First-principles data

Compound; Symmetry; System; Method; Workfunction [eV]
BaSrAg2O4; P4/mmm, no. 123; (100) slab; r²SCAN; 5.23